Calculated properties

TiNbCN (P-6m2) was studied in PBEsol, where its ΔEf equals -1.07 eV atom⁻¹.